{"compound": "tetragonal lanthanum rhodium germanide (LaRh4Ge2)", "space_group": "P42/mnm", "system": "(001) surface plane, 9.7 Å thin film", "method": "GGA-PBEsol", "γ_surf [J/m^2]": 2.0}
{"compound": "tetragonal intermetallic MoPt3", "space_group": "I4/mmm", "system": "neutral vacant platinum site (VPt) (site 1 of 2), 36-atom supercell, Pt-rich conditions", "method": "SevenNet-l3i5 (machine-learned potential)", "formation enthalpy [eV]": 1.2}
{"compound": "Hf4AlGe7", "space_group": "C2", "system": "Zn substituting for Al, 1 in 4", "method": "r²SCAN", "energy of substitution [eV]": 0.4}
{"compound": "monoclinic Cd3In2GeO8", "space_group": "Cm", "system": "neutral cadmium antisite on the indium site (CdIn) (6-fold site), 28-site supercell", "method": "GGA-PBEsol", "computed E_LUMO − E_HOMO [eV]": 0.000}
{"compound": "Sn3AsTe2", "space_group": "I4/mmm", "system": "(110) surface, 12.1 Å film", "method": "r²SCAN", "average nearest-neighbour interatomic distance [Å]": 2.873, "slab thickness d between the centres of the outermost atoms [Å]": 9.566, "shortest interatomic contact [Å]": 2.751}
{"compound": "zinc-blende MgSe", "space_group": "F-43m", "method": "r²SCAN", "volume per atom [Å^3/atom]": 26}
{"compound": "HfTa2MoC3", "space_group": "R3m", "method": "SCAN+rVV10", "density of electronic states g(E) within roughly 0.2 eV on either side of the Fermi level [states/eV per atom]": 0.186}
{"compound": "tetragonal strontium hafnium zirconium oxide (Sr2HfZrO6)", "space_group": "I4/m", "method": "MS2", "remark": "doubtful: it includes the strain energy of another functional's geometry", "formation energy [eV atom⁻¹]": -3.4}
{"compound": "monoclinic Zn2Ge2Sb3P", "space_group": "C2", "method": "PET-OMat-S (machine-learned potential)", "volume per atom [Å^3/atom]": 27}
{"compound": "cubic intermetallic VAl12", "space_group": "Im-3", "method": "HSE06", "density of electronic states g(E) within roughly 0.4 eV on either side of the Fermi level [states/eV per atom]": 0.406}
{"compound": "monoclinic titanium vanadium silicide (Ti3VSi8)", "space_group": "C2", "system": "gallium replacing silicon (Ga(Si)) (site 5 of 6), 1 in every 24 substituted", "method": "HISS", "density of electronic states g(E) within roughly 0.4 eV on either side of the Fermi level [states/eV per atom]": 0.198}
{"compound": "monoclinic Ba2N2F", "space_group": "C2/c", "method": "GGA-PBEsol", "density of electronic states g(E) within roughly 0.2 eV on either side of the Fermi level [states/eV per atom]": 0.383, "VRH shear modulus G [GPa]": 20.69, "VRH Young's modulus [GPa]": 53.61, "ν (Hill average)": 0.296, "longitudinal sound velocity v_l (polycrystalline) [km s⁻¹]": 3.574, "shear sound speed (polycrystalline) [km s⁻¹]": 1.925}
{"compound": "cubic francium nickel chloride (Fr2NiCl6)", "space_group": "Fm-3m", "system": "(110) surface plane, 10.9 Å thin film", "method": "EV93", "computed band gap [eV]": 0.8}
{"compound": "monoclinic ordered Sn0.25Si0.75", "space_group": "Cm", "system": "neutral silicon antisite on the tin site (SiSn), 40-atom supercell, Sn-rich conditions", "method": "optPBE-vdW", "remark": "doubtful: it includes the strain energy of another functional's geometry", "formation enthalpy [eV]": -0.9}
{"compound": "Mg5ZnIn2", "space_group": "C2/m", "system": "neutral Zn vacancy, 32-atom cell", "method": "HSE06", "density of electronic states g(E) within roughly 0.4 eV on either side of the Fermi level [states/eV per atom]": 0.335}
{"compound": "orthorhombic niobium titanium oxide (NbTi3O8)", "space_group": "Pmm2", "method": "r²SCAN", "unit cell dimension a [Å]": 3.855, "unit cell dimension b [Å]": 6.068, "c [Å]": 8.933}
{"compound": "C49-titanium disilicide", "method": "TPSS", "density of electronic states g(E) within roughly 0.4 eV on either side of the Fermi level [states/eV per atom]": 0.287}
{"compound": "(311) L12 Fe3Ga surface", "space_group": "Pm-3m", "system": "4.3 Å thin film", "method": "HSE06", "work function [eV]": 4.5}
{"compound": "orthorhombic Cu2SiTe3", "space_group": "Fdd2", "system": "germanium replacing silicon (GeSi), 1 in every 4 substituted", "method": "r²SCAN", "unit cell dimension a [Å]": 8.431, "unit cell dimension b [Å]": 25.24, "c [Å]": 11.82, "average distance from the dopant site to its 4 nearest neighbors [Å]": 2.658, "volumetric strain based on volume per atom [%]": 0.609}
{"compound": "trigonal tellurium", "space_group": "P3121", "system": "neutral lithium interstitial (Li(i)), 27 atoms per supercell, pure elements as reference", "method": "r²SCAN", "remark": "doubtful: it includes the strain energy of another functional's geometry", "formation enthalpy [eV]": -0.6}
{"compound": "(110) tetragonal intermetallic NbRhAu surface", "space_group": "I4mm", "system": "7.1 Å thin film", "method": "HSE06", "density of electronic states g(E) within roughly 0.2 eV on either side of the Fermi level [states/eV per atom]": 0.533}
{"compound": "monoclinic ordered Sn0.4Si0.1Ge0.5", "space_group": "Cm", "system": "neutral silicon antisite on the germanium site (SiGe) (site 5 of 5), 30 atoms per supercell, pure elements as reference", "method": "GGA-PBEsol", "formation enthalpy [eV]": 0.2}
{"compound": "orthorhombic titanium platinum silicide (Ti3Pt4Si4)", "space_group": "Immm", "method": "SCAN+rVV10", "density of electronic states g(E) within roughly 0.4 eV on either side of the Fermi level [states/eV per atom]": 0.429}
{"compound": "Zn3SSe2", "space_group": "Cm", "system": "Sb substituting for Se (site 1 of 4), 1 in 12", "method": "MACE-MPA-0 (machine-learned potential)", "energy of substitution [eV]": 2.3}